Task: estimate the DD-PBE0 on HSE06 geometries result for a pair made of antisite C on the Si sublattice and a Si-site vacancy in 3C-SiC (F-43m) (3C polytype, charge -1, spin 3/2, about Cs symmetry, nucleus: C with 1 C at 1.67 Å and 3 Si at 1.91 to 1.93 Å, 2.55 Å from the atom with the most spin).
Answer: isotropic ¹³C hyperfine coupling constant 15.6 MHz, ¹³C anisotropic hyperfine parameter b (A∥ = a + 2b) 1.63 MHz and ∫(ρ↑ − ρ↓) dV over the atom's Voronoi cell 0.046 electrons

Q: What does hybrid DFT (HSE06) give for a pair made of a substitutional Ge dopant and a substitutional S dopant in cubic diamond (C) (charge -1, spin 1/2, about Cs symmetry, nucleus: C with 4 C at 1.53 to 1.55 Å, 2.36 Å from the atom with the most spin, mean of 2 alike)?
A: The isotropic ¹³C hyperfine coupling constant is 26.0 MHz, the ¹³C anisotropic hyperfine parameter b (A∥ = a + 2b) is 1.25 MHz, the ∫(ρ↑ − ρ↓) dV over the atom's Voronoi cell is 0.018 electrons, the s contribution to the site's PAW-sphere spin magnetisation is 0.003 electrons and the p-orbital spin population in the atom's PAW sphere is 0.005 electrons.

Task: estimate the r2SCAN on HSE06 geometries result for a pair made of a C dopant on an O site and an Y dopant on a Hf site in baddeleyite-type HfO2 (charge 0, spin 1/2, on the O site with 3 Hf at a mean 2.08 Å, about C1 symmetry, nucleus: C with 1 O at 1.47 Å, 2 Hf at 2.14 to 2.23 Å and 1 Y at 2.83 Å, part of the defect and with the most spin) (remark: in a test radical the isotropic part was over 25% off the all-electron value).
Answer: isotropic ¹³C hyperfine coupling constant 149 MHz and ¹³C anisotropic hyperfine parameter b (A∥ = a + 2b) 66.6 MHz

Q: What does PBEsol on HSE06 geometries give for C on N's site next to Zr on Al's site in wurtzite AlN (P63mc) (charge +1, spin 1/2, about C3v symmetry, nucleus: C with 3 Al at 1.97 Å and 1 Zr at 2.10 Å, part of the defect and with the most spin)?
A: The isotropic ¹³C hyperfine coupling constant is 48.8 MHz, the ¹³C anisotropic hyperfine parameter b (A∥ = a + 2b) is 51.6 MHz and the ∫(ρ↑ − ρ↓) dV over the atom's Voronoi cell is 0.571 electrons.

Task: estimate the DD-PBE0 on HSE06 geometries result for a pair made of a C dopant on an Al site and a Si dopant on an Al site in alpha-Al2O3 (R-3c) (charge +1, spin 1/2, about C3 symmetry, nucleus: C with 3 O at 1.39 Å, part of the defect and with the most spin).
Answer: isotropic ¹³C hyperfine coupling constant 395 MHz, ¹³C anisotropic hyperfine parameter b (A∥ = a + 2b) 81.3 MHz and ∫(ρ↑ − ρ↓) dV over the atom's Voronoi cell 0.687 electrons

Task: estimate the PBEsol on HSE06 geometries result for C on O's site next to Sc on Zr's site in monoclinic ZrO2 (P21/c) (charge +1, spin 1, on the O site with 3 Zr at a mean 2.09 Å, about C1 symmetry, nucleus: C with 1 O at 1.31 Å, 1 Sc at 2.37 Å and 3 Zr at 2.37 to 2.83 Å, part of the defect and with the most spin).
Answer: isotropic ¹³C hyperfine coupling constant 47.2 MHz, ¹³C anisotropic hyperfine parameter b (A∥ = a + 2b) -27.0 MHz and ∫(ρ↑ − ρ↓) dV over the atom's Voronoi cell 1.083 electrons